Calculated properties

With vdW-DF-C09, we obtain for a sheet of MgI2 a softest optical mode frequency at q = 0 (negative if unstable) of 29.06 cm⁻¹.